DFT results

Calculations on BiBr3 (space group C2/m) with r2SCAN+D3(BJ) yield an effective mass of electrons of 0.67 m0.

Calculations on Hg1 Te3 Zn2 (space group P3m1) with GGA-PBEsol (remark: doubtful: the gap is so narrow that the bands may be inverted) yield an effective mass of electrons of 0.03 m0.

Calculations on ordered Cs0.5K0.5B3H3 (space group F-43m) with PBE+D3(BJ) yield an effective mass of electrons of 0.87 m0.

With GGA-PBE, we obtain for Hg1 Se1 Te2 Zn2 (space group Imm2) an effective mass of electrons of 0.04 m0.

Calculations on a sheet of In1 Sb1 Se1 Te2 (space group R3m) (1 layer) with PBE+D3(BJ) yield an effective mass of electrons of 0.29 m0.

Calculations on O3 S1 Zr2 (space group Pmn21) with GGA-PBEsol yield an effective mass of electrons of 0.46 m0.

Calculations on B1 Na3 S1 Se2 (space group Cc) with GGA-PBEsol yield an effective mass of electrons of 1.27 m0.

Calculations on Al2 N4 Sc1 Y1 (space group Pmm2) with GGA-PBEsol yield an effective mass of electrons of 0.34 m0.